First-principles data

| crystal | symmetry | method | ⟨d⟩ from the P site to its 3 NNs [Å] |
|---|---|---|---|
| P2Te5 | C2/m | r2SCAN+D3(BJ) | 2.571 |
| SiGe5P8 | Cc | r2SCAN | 2.333 |